Calculated properties

| Compound | Symmetry | Case | Functional | Result |
|---|---|---|---|---|
| orthorhombic PdNiSi2 | Pmn21 | - | PBEsol | maximum first-shell Ni–neighbour separation r_max 2.802 Å |
| monoclinic Pt2Ni2SiGe3 | Pm | -2% (001) biaxial strain | PBEsol | maximum first-shell Ni–neighbour separation r_max 2.844 Å; relative change in the (001) interplanar spacing 2.465 % |
| B31 NiSi | - | - | PBEsol | maximum first-shell Ni–neighbour separation r_max 2.662 Å |
| orthorhombic MnFe3Co2Ni2 | Fmmm | - | PBE | maximum first-shell Ni–neighbour separation r_max 3.083 Å |